Simulation summary

* Nb2AlB6 (P6/mmm), (10-12) surface: DFT (r2SCAN) γ<sub>surf</sub> 2.2 J/m²
* Ga<sub>26</sub>BiN<sub>27</sub> (Fm-3m, cubic): r2SCANh formation enthalpy -0.1 eV per atom
* Hf<sub>3</sub>MgN (Pm-3m, cubic): DFT (r2SCAN) bulk modulus 144 GPa
* double perovskite CoSr<sub>2</sub>TeO<sub>6</sub>: r2SCAN+U net spin moment 0.0 μB per atom
* tetragonal yttrium dicarbide: DFT (r2SCAN) elongation of the equilibrium crystal shape 1.5, degree of flatness of the equilibrium particle shape 1, percentage of total facet area from the dominant form in the equilibrium morphology 75 %, surface energy weighted by Wulff facet area fractions 0.866 J/m², formation energy of a 5 nm nanoparticle -0.246 eV per atom, Wulff shape sphericity Ψ 0.79
* GeNdPd2 (101) (#62): RPBE DFT-RPBE adsorption energy E<sub>ad</sub> of molecularly adsorbed H<sub>2</sub>S -0.43 eV
* CsDyZnSe3 (Cmcm): hybrid DFT (HSE06) (remark: 4f levels left out) calculated bandgap energy 3.0 eV
* Mg<sub>4</sub>BaGe<sub>2</sub> (P4<sub>2</sub>/mnm, tetragonal): DFT (r2SCAN) ρ 3.72 g/cm^3, formation energy ΔE<sub>cp</sub> relative to the most competing phases 51 meV/atom, atomisation energy per atom 2.76 eV per atom, density of states at the Fermi level 0.36 per eV per atom
* cubic zinc telluride: DD-r2SCANH with spin-orbit coupling calculated bandgap energy 2.3 eV [experiment: band gap 2.2 eV (cubic, 298 K)]
* SnIn<sub>2</sub>Se (I-42d, tetragonal): HSE06+D3 net spin moment 0.0 μB per atom
* Ir<sub>2</sub>Zr<sub>3</sub>Er (Fd-3m, cubic): DFT (r2SCAN) surface energy weighted by Wulff facet area fractions 1.56 J/m², percentage of total facet area from the dominant form in the equilibrium morphology 42.3 %, degree of flatness of the equilibrium particle shape 1, elongation of the equilibrium crystal shape 1, Wulff shape sphericity Ψ 0.97, formation energy of a 5 nm nanoparticle -0.407 eV per atom
* In<sub>2</sub>CdGeN<sub>4</sub> (I-42m, tetragonal): DFT (r2SCAN) calculated bandgap energy 0.5 eV